| compound | case | theory | remark | core-level S 2p3/2 binding energy (from the vacuum level of the adsorbate-free surface, calibrated to one measured line) [eV] | core-level S 2p3/2 binding-energy shift (relative to the substrate's own line) [eV] |
|---|---|---|---|---|---|
| zinc-blende ZnS(110) with a monolayer of H$_2$S (one per top-layer Zn) that is one-third dissociated to SH and H | surface S atom (bonded to Zn, and to Si of the adsorbate; accepting 2 H bonds from S; 0.1 Å below the adsorbate-free surface's top heavy atom) beside the adsorbed product of the step S-H* + SiH3(NiPr2) → S-SiH3* + HNiPr2, coverage 0.82 per nm² | PBEsol ΔSCF on r²SCAN+rVV10 geometries | its lab check passed, but had no case like this; the surface is metastable, as it has a lower form; the product may have lower forms | 166.40 | -0.08 |